{"compound": "trigonal NbTiN2", "space_group": "P-3m1", "system": "(10-10) facet, 10.1-Å-thick slab", "method": "r2SCAN", "work function [eV]": 4.00}
{"compound": "rhombohedral NiFe", "space_group": "R-3m", "system": "(11-20) facet, 8.7-Å-thick slab", "method": "PBEsol", "work function [eV]": 4.42}